| compound | space group | theory | result |
|---|---|---|---|
| AlGe₂Si₂As | P3m1, #156 | r2SCAN+rVV10 | average volume per atom 22 Å³/atom |
| AlB2-type TiB2 | P6/mmm | r2SCAN | r2SCAN resistivity of a square wire of width 8 nm at 300 K 30.1 micro-ohm cm |